DFT results

As measured, CaH2 (Pnma) has a formation enthalpy of -186.2 kJ/mol, or -0.6433 eV/atom (298 K). With SevenNet-l3i5+D3(BJ) (machine-learned potential), we obtain for cotunnite-type calcium hydride a formation energy per atom of -0.64 eV atom⁻¹. With optB88-vdW, we obtain for a two-dimensional (2D) nanosheet of monoclinic MoW3S4Te4 (Cm) (1 monolayer) a formation energy per atom of -0.45 eV atom⁻¹. With vdW-DF-cx, we obtain for La4AlInO (I4mm) (remark: doubtful: it includes the strain energy of another functional's geometry) a formation energy per atom of -1.05 eV atom⁻¹. Calculations on CsRbSr2Cl6 (Cmmm) with DFT (r2SCAN) yield a formation energy per atom of -2.59 eV atom⁻¹. With SCAN+rVV10, we obtain for Hf2NbTe2 (I4/mmm) (remark: doubtful: it includes the strain energy of another functional's geometry) a formation energy per atom of -0.63 eV atom⁻¹. With OFR2, we obtain for tetragonal Co3RhLa2As4 (P-4m2) (remark: doubtful: it includes the strain energy of another functional's geometry) a formation energy per atom of -0.87 eV atom⁻¹. With DFT (r2SCAN), we obtain for FeCo2Al3 (P4/mmm) a formation energy per atom of -0.41 eV atom⁻¹. Calculations on a two-dimensional (2D) nanosheet of monoclinic Sb2SeTe2 (C2/m) (1 monolayer) with PET-OMAD-S+D3(BJ) (machine-learned potential) yield a formation energy per atom of -0.01 eV atom⁻¹. With DFT-PBEsol, we obtain for tetragonal AuRhSr4 (P4/mmm) a formation energy per atom of -0.31 eV atom⁻¹. Calculations on rhombohedral Sc3O (R-3c) with hybrid DFT (HSE06) (remark: doubtful: it includes the strain energy of another functional's geometry) yield a formation energy per atom of -1.50 eV atom⁻¹. With DFT (LDA), we obtain for BeHg3Te4 (Amm2) a formation energy per atom of -0.11 eV atom⁻¹. With mBEEF, we obtain for tetragonal Ti2CaSrO6 (I-42m) a formation energy per atom of -3.43 eV atom⁻¹. With optB88-vdW, we obtain for VMoB2 (Pmc21) (remark: doubtful: it includes the strain energy of another functional's geometry) a formation energy per atom of -0.64 eV atom⁻¹. With rVV10, we obtain for tetragonal BiSbOS2 (P4/nmm) a formation energy per atom of -0.79 eV atom⁻¹. In experiments on ZrTiO4 (Pbcn), the formation enthalpy is -2024.1 kJ/mol (298 K). Calculations on tetragonal zirconium titanate (ZrTiO4) (I41md) with hybrid DFT (HSE06) yield a formation energy per atom of -3.35 eV atom⁻¹. With DFT (r2SCAN), we obtain for CaRhCoP2 (I-4m2) (remark: doubtful: it includes the strain energy of another functional's geometry) a formation energy per atom of -0.93 eV atom⁻¹. When Nb2O5 (α, P2/m) is measured, the formation enthalpy is -1902 kJ/mol, or -2.8162 eV/atom (298 K). Calculations on R-niobium pentoxide with r2SCAN+D3(BJ) (remark: doubtful: it includes the strain energy of another functional's geometry) yield a formation energy per atom of -2.87 eV atom⁻¹. Calculations on Li12TaBi3O16 (R3m) with MACE-MPA-0 (machine-learned potential) yield a formation energy per atom of -1.90 eV atom⁻¹. Calculations on monoclinic NbTiCN (C2/m) with DFT-PBEsol yield a formation energy per atom of -1.20 eV atom⁻¹. Calculations on monoclinic Sr2ZnNBi (P21/m) with r2SCAN+D3(BJ)-ATM yield a formation energy per atom of -0.86 eV atom⁻¹. With DFT (LDA), we obtain for orthorhombic InV5C2 (Immm) (remark: doubtful: it includes the strain energy of another functional's geometry) a formation energy per atom of -0.30 eV atom⁻¹. When AlCu2 (phase not stated) is measured, the formation enthalpy is -16.5 kcal/mol (298 K). Calculations on orthorhombic AlCu2 (Cmcm) with DFT (r2SCAN) yield a formation energy per atom of -0.23 eV atom⁻¹. Calculations on monoclinic Pt2TaSeS4Te (Cm) with rev-vdW-DF2 yield a formation energy per atom of -0.54 eV atom⁻¹. Calculations on tetragonal GaSrBa2 (P4/mmm) with DFT-PBEsol yield a formation energy per atom of -0.20 eV atom⁻¹. With DFT (r2SCAN), we obtain for monoclinic Sn2Ag4SrBaS4Se4 (P2) a formation energy per atom of -0.87 eV atom⁻¹. Measurements on PdSi (Pnma) find a formation enthalpy of -57.7 kJ/mol (298 K). With DFT-PBEsol, we obtain for MnP-type PdSi (Pnma) a formation energy per atom of -0.63 eV atom⁻¹. Calculations on CoRh2Se4 (Fd-3m) with hybrid DFT (HSE06) (remark: doubtful: it includes the strain energy of another functional's geometry) yield a formation energy per atom of -0.37 eV atom⁻¹. Calculations on monoclinic HgAg2GeS3Se (Cm) with PET-OMat-S (machine-learned potential) yield a formation energy per atom of -0.22 eV atom⁻¹. Calculations on BaIn2O4 (P21/m) with DFT (LDA) (remark: doubtful: it includes the strain energy of another functional's geometry) yield a formation energy per atom of -2.21 eV atom⁻¹. Calculations on orthorhombic Ni2TaHf3 (Fmm2) with r2SCAN+rVV10 (remark: doubtful: it includes the strain energy of another functional's geometry) yield a formation energy per atom of -0.29 eV atom⁻¹. Calculations on cubic Ag4TeO4S (P213) with r2SCAN+rVV10 yield a formation energy per atom of -0.78 eV atom⁻¹. With OFR2, we obtain for Sr2Ir3CuGa4 (P-4m2) (remark: doubtful: it includes the strain energy of another functional's geometry) a formation energy per atom of -0.52 eV atom⁻¹.